| formula | symmetry | system | theory | avg. NN distance rNN [angstrom] | extent of the slab's atomic coordinates along the surface normal [angstrom] | min. internuclear distance [angstrom] |
|---|---|---|---|---|---|---|
| Fe₂ZnAl | I4̄m2 | (100) surface plane, 5.4 Å thin film | r²SCAN | 2.555 | 3.750 | 2.498 |
| Ba₂NiGe | R3m | (112̄0) surface plane, 4.3 Å thin film | r²SCAN | 2.651 | 2.511 | 2.305 |
| α-lithia | - | (110) surface plane, 11.3 Å thin film | HSE | 1.941 | 9.608 | 1.902 |
| Ge₃Se₄ | C2/m | (010) surface plane, 5.6 Å thin film | r²SCAN | 2.488 | 3.745 | 2.424 |